phenol adsorbed on bare Mo(110), coverage 0.89 per nm², intact by r2SCAN+rVV10 (remark: this method missed its lab check) → adsorption energy (negative if bound) -3.00 eV
W(NtBu)2(NMe2)2 adsorbed on β-Si3N4(0001) with 6.0 NH2 and 6.0 NH per nm², coverage 0.67 per nm², intact by rev-vdW-DF2//r2SCAN+rVV10 (remark: not checked against measurements) → adsorption energy (negative if bound) -0.68 eV
CH4 on the 2×1 reconstructed Si(100) surface terminated by one F per dimer atom, coverage 0.85 per nm², intact by r2SCAN+rVV10 (remark: not checked against measurements) → adsorption energy (negative if bound) -0.13 eV
PCl3 bound to hydroxylated α-Al2O3(0001), areal density of bridging OH 15.3/nm², coverage 0.73 per nm², intact by r2SCAN+rVV10 (remark: not checked against measurements; at best metastable, as a reacted form is lower in r2SCAN+rVV10) → adsorption energy (negative if bound) -0.57 eV
Mo(C6H6)2 on amorphous HfO2 with 6.7 OH/nm², coverage 0.84 per nm², intact by RPBE-D3//r2SCAN+rVV10 (remark: not checked against measurements; one small patch, and a learned potential made the glass) → adsorption energy (negative if bound) -1.20 eV
H2O on Ru(0001) in the presence of preadsorbed EtCp (1.9 ligands/nm²), 1.59 nm² cell by RPBE//rev-vdW-DF2 (remark: the same calculation in rev-vdW-DF2 missed its lab check on clean surfaces) → adsorption energy (negative if bound) 0.17 eV
AlMe2(OiPr) adsorbed on hydroxylated hexagonal La2O3(0001), with 10.0 OH per nm², coverage 0.83 per nm², intact by rev-vdW-DF2//r2SCAN+rVV10 (remark: not checked against measurements; one of several forms of this termination; counts from the monomer, though the vapour can be largely dimers; the surface is metastable, as it has a lower form) → adsorption energy (negative if bound) -2.56 eV
Se(SiMe3)2 adsorbed on α-cristobalite SiO2(101) with 4.9 single silanols per nm², coverage 0.61 per nm², intact by r2SCAN+rVV10 (remark: this method missed its lab check) → adsorption energy (negative if bound) -0.84 eV
AlMe3 adsorbed on bare anatase TiO2(101), coverage 0.86 per nm², intact by RPA+rSE@PBEsol//r2SCAN+rVV10 (remark: not checked against measurements; counts from the monomer, though the vapour can be largely dimers) → adsorption energy (negative if bound) -1.79 eV
pyridine (C5H5N) on the clean (111) surface of rhodium, coverage 1.01 per nm², intact by rev-vdW-DF2 (remark: the same calculation in r2SCAN+rVV10 missed its lab check) → adsorption energy (negative if bound) -2.33 eV
NO adsorbed on clean Ge(100)-(2×2), primitive cell, buckled dimers, coverage 0.78 per nm², intact by ωB97M-V//r2SCAN+rVV10 (remark: the same calculation in r2SCAN+rVV10 missed its lab check) → adsorption energy (negative if bound) -0.26 eV
clean NiAl(110) with adsorbed H2O, coverage 1.08 per nm², intact by RPBE (remark: the same calculation in r2SCAN+rVV10 missed its lab check) → adsorption energy (negative if bound) -0.22 eV
CH4 adsorbate on NbSi2(10-12), Si-terminated by optB88-vdW//rev-vdW-DF2 (remark: the same calculation in rev-vdW-DF2 missed its lab check) → adsorption energy (negative if bound) -0.18 eV
Cl2/monoclinic ZrO2(-111) adsorption system, bare surface, coverage 0.75 per nm², intact by ωB97M-V//r2SCAN+rVV10 (remark: not checked against measurements; at best metastable, as a reacted form is lower in r2SCAN+rVV10) → adsorption energy (negative if bound) -0.48 eV
CO adsorbed on N/Ti-terminated TiN(100) by rev-vdW-DF2 (remark: this method missed its lab check) → adsorption energy (negative if bound) -0.85 eV, formation energy (against CH4(g), H2O(g) and H2(g)) 1.90 eV